Computed values

crystal & space group & method & result \\
\hline
Mg2AgAl & Pmmm & DFT-r2SCAN & mean atoms-in-molecules (AIM) basin volume for Mg 6.5 Å³; mean atoms-in-molecules (AIM) basin volume for Ag 30.9 Å³; mean atoms-in-molecules (AIM) basin volume for Al 30.2 Å³ \\
Al5CuSe8 & F-43m, no. 216 & DFT-r2SCAN & mean atoms-in-molecules (AIM) basin volume for Cu 15.4 Å³; mean atoms-in-molecules (AIM) basin volume for Al 5.8 Å³; mean atoms-in-molecules (AIM) basin volume for Se 31.1 Å³ \\
ThRb2F6 & P-62m, no. 189 & DFT-r2SCAN & mean atoms-in-molecules (AIM) basin volume for Rb 24.5 Å³; mean atoms-in-molecules (AIM) basin volume for Th 16.7 Å³; mean atoms-in-molecules (AIM) basin volume for F 15.1 Å³ \\
TaLiFr2Se4 & Fddd, no. 70 & r2SCAN+rVV10 & mean atoms-in-molecules (AIM) basin volume for Fr 45.1 Å³; mean atoms-in-molecules (AIM) basin volume for Li 3.6 Å³; mean atoms-in-molecules (AIM) basin volume for Ta 16.1 Å³; mean atoms-in-molecules (AIM) basin volume for Se 43.3 Å³ \\
TeF4 & P212121, no. 19 & r2SCAN+rVV10 & mean atoms-in-molecules (AIM) basin volume for Te 15.0 Å³; mean atoms-in-molecules (AIM) basin volume for F 13.9 Å³ \\
Ba6RhPt2 & Pnnm & DFT-r2SCAN & mean atoms-in-molecules (AIM) basin volume for Ba 42.1 Å³; mean atoms-in-molecules (AIM) basin volume for Rh 44.3 Å³; mean atoms-in-molecules (AIM) basin volume for Pt 46.3 Å³ \\
Sr3Rh4Si4 & Immm & DFT-r2SCAN & mean atoms-in-molecules (AIM) basin volume for Sr 17.6 Å³; mean atoms-in-molecules (AIM) basin volume for Rh 23.5 Å³; mean atoms-in-molecules (AIM) basin volume for Si 18.0 Å³ \\
SnFeTl2F6 & Pmmn, no. 59 & r2SCAN+U & mean atoms-in-molecules (AIM) basin volume for Tl 30.5 Å³; mean atoms-in-molecules (AIM) basin volume for Fe 9.5 Å³; mean atoms-in-molecules (AIM) basin volume for Sn 22.5 Å³; mean atoms-in-molecules (AIM) basin volume for F 14.6 Å³ \\